## Sc$_{5}$Te$_{7}$ (space group P2$_{1}$/m)
r²SCAN+rVV10 results
total magnetic moment per atom: 0.00 Bohr magnetons per atom

## MoTa$_{12}$O$_{33}$ (space group C2)
DFT-HSE06 results
total magnetic moment per atom: 0.00 Bohr magnetons per atom